Computed values

| crystal | functional | remark | result |
|---|---|---|---|
| Ta3N5(110) on a WSe2(0001) substrate | r²SCAN+rVV10 | - | work of separation 0.498 J m⁻²; minimum distance across the interface d_min 2.89 Å; interface dipole potential step ΔV 0.586 eV |
| I4/mmm Ba2ZrO4(110) on P42/mnm MgF2(110), fit 3 | r²SCAN+rVV10 | - | work of separation 1.15 J m⁻²; minimum distance across the interface d_min 1.94 Å; interface dipole potential step ΔV -0.586 eV |
| NbB(001) on a La3TaO7(001) substrate, coincidence cell 2 | r²SCAN+rVV10 | this method failed a lab check: work of separation | work of separation 2.00 J m⁻² |
| Ti(0001) on a Nd2O2S(0001) substrate | r²SCAN+rVV10 | this method failed a lab check: work of separation | work of separation 2.36 J m⁻² |